{"formula": "monoclinic HfO2", "case": "interstitial C atom, charge +3, spin 1/2, about C1 symmetry, nucleus: Hf with 7 O at 2.03 to 2.23 Å and 1 C at 2.62 Å, 2.62 Å from the atom with the most spin", "xc": "HSE", "remark": "this charge is never the stable one; the isotropic part lacks core polarization", "principal ¹⁷⁷Hf hyperfine value (smallest in size) [MHz]": 12.7, "principal ¹⁷⁷Hf hyperfine value (middle in size) [MHz]": 14.0, "principal ¹⁷⁷Hf hyperfine value (largest in size) [MHz]": 15.0}
{"formula": "HfSiO4", "sg": "I41/amd", "case": "vacancy of O next to interstitial H, charge 0, spin 1/2, about Cs symmetry, nucleus: Hf with 7 O at 2.12 to 2.25 Å, with the most spin", "xc": "HSE", "remark": "hardly checked against measurements for such a metal; this charge is never the stable one; the orbital term is left out, and may be large; the isotropic part lacks core polarization", "principal ¹⁷⁷Hf hyperfine value (smallest in size) [MHz]": 48.9, "principal ¹⁷⁷Hf hyperfine value (middle in size) [MHz]": 63.5, "principal ¹⁷⁷Hf hyperfine value (largest in size) [MHz]": 85.7}
{"formula": "monoclinic hafnium zirconium oxide HfZrO4", "sg": "Pc, no. 7", "case": "hafnium–oxygen divacancy, polar orthorhombic phase, Hf and Zr in alternate (001) planes, charge -3, spin 1/2, on the O site with 2 Hf and 1 Zr at a mean 2.11 Å, about C1 symmetry, nucleus: Hf with 6 O at 2.02 to 2.23 Å, 3.54 Å from the atom with the most spin", "xc": "HSE", "remark": "hardly checked against measurements for such a metal; the isotropic part lacks core polarization", "principal ¹⁷⁷Hf hyperfine value (smallest in size) [MHz]": 90.6, "principal ¹⁷⁷Hf hyperfine value (middle in size) [MHz]": 95.0, "principal ¹⁷⁷Hf hyperfine value (largest in size) [MHz]": 123}